the gas-phase dissociative ionization e⁻ + GaMeBr → GaMe⁺ + Br + 2 e⁻ was studied in PBE0-D3(BJ)//ωB97X-D3(BJ) (remark: not checked against measurements), where its thermochemical threshold energy at 0 K equals 10.21 eV.

Within r²SCAN-D4//ωB97X-D3(BJ), the gas-phase dissociative ionization e⁻ + MgCl(NH2) → Mg(NH2) + Cl⁺ + 2 e⁻ (remark: not checked against measurements) is found to have a thermochemical threshold energy at 0 K of 17.81 eV.

the gas-phase dissociative electron attachment e⁻ + AlH2Br → AlHBr + H⁻ was studied in PBE0-D3(BJ)//ωB97X-D3(BJ) (remark: not checked against measurements), where its thermochemical threshold energy at 0 K equals 2.73 eV.

Within B2GP-PLYP-D3(BJ)//ωB97X-D3(BJ), the dipolar dissociation (DD) channel e⁻ + CHFBr → F⁻ + [CHBr]⁺ + e⁻ (gas phase) (remark: not checked against measurements) is found to have a thermochemical threshold energy at 0 K of 10.34 eV.